Q: What does DFT-HSE06 give for AlSiO3 (P-31m, #162)?
A: The volume is 11 Å³ per atom.

Task: estimate the DFT-PBEsol result for Y3CuAl3 (P-1).
Answer: density of states within about 0.4 eV of the Fermi level 0.889 states/eV per atom